Computed values

1. β-gallium(III) oxide [C2/m, #12], pair made of Li in an interstitial position and a substitutional Zn impurity at the Ga site (Li_{i}–Zn_{Ga}), lowest formation energy configuration for each q: DD-r2SCAN (remark: the supercell may bias an open shell's anisotropy; not checked against measurements) gradient of formation energy against tensile biaxial strain, (001) plane, charge +2, p-type limit (E_F at VBM) -199 meV/%, dE_f/dε (uniaxial stress ∥ [100], tensile ε > 0, q = +2, E_F = E_VBM) -141 meV/%